DFT results

[r2SCANh] Ga2Se2Te [I41md]: calculated Eg^dir = 2.777 eV
[SevenNet-l3i5 (machine-learned potential)] Ti3O [R-3c]: enthalpy of formation = -1.37 eV atom⁻¹
[hybrid DFT (HSE06)] Hf3N2O3 [Cmcm]: calculated Eg^dir = 4.736 eV
[HSEsol] Sn3HfS3Se5 [P3m1], +1% strain applied along the [11-20] axis: calculated energy band gap = 1.04 eV
[RPA@r2SCAN] ordered Ba0.5Sr0.5Se0.5Te0.5 [R3m]: enthalpy of formation = -2.19 eV atom⁻¹
[hybrid DFT (HSE06)] HgCu2GeS2Se2 [C2]: enthalpy of formation = -0.39 eV atom⁻¹
[MS-B86bl] TaZrCo4Si4 [Cmmm], +0.8% (001) biaxial strain: N(E) within ~0.2 eV of EF = 0.408 states/eV per atom, energy difference ΔE with respect to the unstrained lattice = 2.286 meV per atom, mean in-plane stress σ∥ (positive = tensile) = 3.628 GPa
[DFT (r2SCAN)] BaRhSiO6 [P312] (remark: doubtful): N(E) within ~0.2 eV of EF = 0.211 states/eV per atom, degree of spin polarisation around EF = 56.36 %
[rMS-RPBEl] Pt2AgZn [Pmm2]: N(E) within ~0.2 eV of EF = 0.422 states/eV per atom, average Fermi velocity = 6.100 10⁵ m/s
[r2SCAN+rVV10] molybdenum(VI) tetrachloride oxide [I4]: average volume per atom = 23.0 A^3/atom
[DFT (PBEsol)] YLiSSe [R3m]: Debye temperature ΘD from the average sound velocity = 321.2 K
[N12] PbS2 [I4/mcm]: lowest optical phonon frequency at Γ (imaginary shown as negative) = 42.63 cm^-1
[DFT (r2SCAN)] Li3FrS2 [P-3m1]: lowest optical phonon frequency at Γ (imaginary shown as negative) = -40.64 cm^-1, mean electronic dielectric constant ε∞ = 2.780, polarization-averaged long-wavelength refractive index = 1.667, ne − no = -0.047
[Hartree-Fock] Na3WO3F3 [R3]: C33 = 75.60 GPa, C44 = 26.01 GPa, ν_VRH = 0.258, speed of sound (longitudinal, polycrystalline) = 4.385 km s⁻¹, polycrystalline shear wave velocity = 2.505 km s⁻¹, Debye temperature ΘD from the average sound velocity = 347.6 K
[DFT (r2SCAN)] AgPt [P-6m2]: bulk elastic modulus = 180 GPa
[HSEsol] RuBaAs [P4/nmm] (remark: without LO-TO splitting): maximum zone-center phonon frequency (no LO-TO splitting) = 288 cm^-1